Simulation summary

Task: estimate the HSE06 result for Be2BO2(BO3) (Ima2).
Answer: calculated band gap 7.19 eV